Calculated properties

| crystal | space group | functional | remark | mixing enthalpy with respect to P312 RbLiSnCl$_{6}$ and P312 RbLiSnBr$_{6}$ [meV/atom] |
|---|---|---|---|---|
| RbLiSnBr5Cl | P1 | WC | doubtful: it includes the strain energy of another functional's geometry | 0.005 |